DFT results

crystal, case, method, remark, O-H stretching frequency in the harmonic approximation [cm^-1], bond length d(O-H) [angstrom], net Bader charge of H [e]
interstitial H in non-crystalline In-Mg oxide of metal ratio In:Mg = 5:1, "q = +1, H attached to an O that binds Mg at 2.05 Å, Mg at 2.15 Å and In at 2.19 Å, with the second-nearest O 1.89 Å from H", r2SCAN meta-GGA, a learned potential made the glass; this method's wavenumbers just missed their lab check, 3408, 0.980, 0.60
H at an interstitial site in amorphous In-Si-Zn oxide (In:Si:Zn = 3:1:2 at. ratio), "q = +1, H attached to an O that binds In at 2.18 Å, 2.23 Å and 2.34 Å, with the second-nearest O 2.04 Å from H", r2SCAN meta-GGA, a learned potential made the glass; this method's wavenumbers just missed their lab check, 3584, 0.973, 0.58
interstitial H in non-crystalline In-Sn oxide of metal ratio In:Sn = 1:1, "q = +1, H attached to an O that binds In at 2.17 Å, 2.17 Å and 2.54 Å, with the second-nearest O 1.69 Å from H", r2SCAN meta-GGA, a learned potential made the glass; this method's wavenumbers just missed their lab check, 3290, 0.986, 0.60
interstitial H in non-crystalline Sn-Zn oxide of metal ratio Sn:Zn = 1:1, "q = -1, H attached to an O that binds Zn at 2.02 Å, 2.05 Å and 2.30 Å, with the second-nearest O 1.81 Å from H", r2SCAN meta-GGA, a learned potential made the glass; this method's wavenumbers just missed their lab check, 3435, 0.978, 0.58
interstitial H in non-crystalline In-Ta oxide of metal ratio In:Ta = 5:1, "q = -1, H attached to an O that binds In at 2.23 Å, 2.33 Å and 2.35 Å, with the second-nearest O 1.69 Å from H", r2SCAN meta-GGA, a learned potential made the glass; this method's wavenumbers just missed their lab check, 3132, 0.995, 0.61
H at an interstitial site in amorphous In-Ga-Mg oxide (In:Ga:Mg = 1:1:1 at. ratio), "q = -1, H attached to an O that binds Mg at 2.05 Å, In at 2.11 Å and In at 2.36 Å, with the second-nearest O 1.64 Å from H", r2SCAN meta-GGA, a learned potential made the glass; this method's wavenumbers just missed their lab check, 3101, 0.995, 0.62